Calculated properties

compound	space group	case	theory	remark	result
rearranged model of OH-containing a-SiO2 with HF adsorbed at an areal density of 5.5 nm⁻²	-	removal of one surface atom as H2O(g), lateral cell area of 1.45 nm²	RPBE//r2SCAN+rVV10	not checked against measurements; a rebuilt layer, which a real surface needn't reach; an upper bound; one patch of a glass that a learned potential made	removal energy at the easiest site found, with any ligands taken from the surface 0.11 eV
amorphous In-Ga-Zn oxide (In:Ga:Zn = 10:1:1)	-	O atom (bonded to 2 In and 1 Zn; 1.83 Å from the defect) at interstitial H (charge -1; as a hydroxyl; nearest metals In at 2.5 Å, In at 2.8 Å, In at 2.8 Å, Ga at 2.8 Å and Zn at 2.9 Å)	HSE06 on r2SCAN geometries	such values missed their lab check; a learned potential made the glass; it may ionize in a larger cell; metals trap two of the electrons, and in HSE06 such forms are almost never as stable as charge +1; includes a lasting rearrangement of the glass	C_Q(¹⁷O) -3.79 MHz
the reaction CCHCHCHCO* → CCHCCHCO* + H* on Co(0001)	-	-	RPBE//rev-vdW-DF2	-	activation energy (E_a) relative to the adsorbed reactant state 0.72 eV
wurtzite aluminum nitride	P63mc	N self-interstitial (N_i), charge +1, spin 1, about Cs symmetry, nucleus: Al with 4 N at 1.90 to 1.91 Å, 2.77 Å from the atom with the most spin	PBEsol on HSE06 geometries	-	quadrupole coupling constant C_Q(²⁷Al) 1.10 MHz; local spin population from Voronoi analysis 0.005 electrons
H-loss channel forming AsF2⁻ in DEA to gaseous AsHF2	-	-	CCSD(T)//ωB97X-D3(BJ)	not checked against measurements	E_th (thermochemical, 0 K) 1.73 eV
two-atom system of uncharged Cr and Mn in free space	-	lowest-energy electronic solution found, vs. two non-interacting atoms	scalar-relativistic ωB97M-V	not checked against measurements	potential energy of interaction with the atoms 0.2 Å apart 11085.2 eV; potential energy of interaction with the atoms 0.25 Å apart 6754.8 eV; potential energy of interaction with the atoms 0.3 Å apart 4318.5 eV; potential energy of interaction with the atoms 0.35 Å apart 2903.9 eV; potential energy of interaction with the atoms 0.4 Å apart 2048.1 eV; potential energy of interaction with the atoms 0.45 Å apart 1493.2 eV
bare Ru(0001)	-	surface Ru atom (bonded to H and 9 Ru, and to C of the adsorbate; level with the adsorbate-free surface's top heavy atom; one of 2 alike) beside reacted SiMe3(NHSiMe3) (split into C5H16NSi2 (on Ru) and CH3 (on Ru)), coverage 0.99 per nm²	r2SCAN on r2SCAN+rVV10 geometries	other products may be lower	ground-state partial charge on Ru from Bader analysis 0.04 e; atoms-in-molecules (AIM) charge on Ru with the core vacancy present and its charge counted -0.23 e
electron-impact cracking of AsFCl gas to AsCl⁺ + F + 2e⁻	-	-	ωB97M-V//ωB97X-D3(BJ)	not checked against measurements	E_th (thermochemical, 0 K) 13.25 eV
polar orthorhombic (Pca21) HfO2 with In on 6.25% of the cation sites and Nb on 6.25% of the cation sites	-	stress-free, one quasi-random Hf28In2Nb2O64 cell, uniform polarization reversal with the polar and spacer layers swapping roles	r2SCAN+rVV10	-	V‡ per cation site 35.06 Å³; calculated energy gap (at the transition state) 3.96 eV
gas-phase abstraction Ir(EtCp)(cod) + OH → Ir(cyclo[C(CH2CH2)CHCHCHCH])(cod) + H2O	-	cod: 1,5-cyclooctadiene	ωB97M-V//ωB97X-D3(BJ)	-	Eckart tunneling correction factor for the highest transition state at 100 °C 1; Eckart tunneling correction factor for the highest transition state at 200 °C 1; Eckart tunneling correction factor for the highest transition state at 300 °C 1; Eckart tunneling correction factor for the highest transition state at 400 °C 1
amorphous Ga-Zn-O with Ga:Zn = 1:1	-	Zn atom (bonded to 4 O at 1.95 to 2.08 Å) (the higher in coupling of 2 such), sample 2, generated by quenching, no defect introduced	HSE06 on r2SCAN geometries	such values missed their lab check; a learned potential made the glass	⁶⁷Zn NMR quadrupolar coupling parameter C_Q 31.1 MHz
an isolated pair of neutral Ar and Tl atoms	-	lowest electronic state found, relative to the separate atoms	scalar-relativistic PBE0	not checked against measurements	potential energy of interaction with the atoms 0.7 Å apart 694.1 eV; potential energy of interaction with the atoms 0.8 Å apart 420.8 eV; potential energy of interaction with the atoms 0.9 Å apart 264.4 eV